Computed values

| Compound | Symmetry | System | Method | E_f [eV] |
|---|---|---|---|---|
| O12 Sr1 W4 | Im-3m, no. 229 | neutral point defect Oᵢ, 34-atom host supercell, chemical potentials taken from the elemental phases | DFT-r2SCAN | 4.6 |
| In3 Sc2 Sr1 | P4/mmm, no. 123 | neutral point defect Sc_In (13-fold site), 24-atom host supercell, chemical potentials taken from the elemental phases | PET-MAD-S 1.6 (machine-learned potential) | 1.4 |